First-principles data

monoclinic HfO2 (space group P21/c), Rh on Hf's site, charge +2, spin 3/2, about C1 symmetry, nucleus: O with 3 Hf at 2.16 to 2.21 Å, 2.85 Å from the atom with the most spin by DFT-HSE06 (remark: a lower, rearranged state exists) -> principal ¹⁷O hyperfine value (smallest in size) 23.2 MHz, principal ¹⁷O hyperfine value (middle in size) 24.1 MHz, principal ¹⁷O hyperfine value (largest in size) -96.4 MHz, core-polarization part of the isotropic ¹⁷O hyperfine coupling 34.3 MHz
HZO (HfZrO4) (space group Pc), Co_Hf defect, polar orthorhombic phase, Hf and Zr in alternate (001) planes, charge -1, spin 2, about C1 symmetry, nucleus: O with 1 Co at 2.01 Å, 1 Hf at 2.02 Å and 1 Zr at 2.13 Å, 2.01 Å from the atom with the most spin by DFT-HSE06 -> principal ¹⁷O hyperfine value (smallest in size) -9.02 MHz, principal ¹⁷O hyperfine value (middle in size) -12.8 MHz, principal ¹⁷O hyperfine value (largest in size) -23.2 MHz, core-polarization part of the isotropic ¹⁷O hyperfine coupling 4.12 MHz